Computed values

α-cristobalite SiO2(101) surface with 4.9 single silanol groups per nm², O atom (in Br2HHfO; bonded to H and Hf; donating an H bond to O) of the adsorbed product of the step O-HfBr3* + H2O → O-HfBr2(OH)* + HBr (earlier: HfBr4 binds at O-H and loses Br as HBr), surface coverage 0.61 nm⁻² | PBEsol ΔSCF on r²SCAN+rVV10 geometries (remark: its lab check passed, but had no case like this; the product may have lower forms) | O 1s core ionization energy (relative to the vacuum level of the surface with no adsorbate, calibrated using one experimental peak) 536.95 eV | binding energy offset of the oxygen 1s photoemission peak from the substrate's own peak -0.99 eV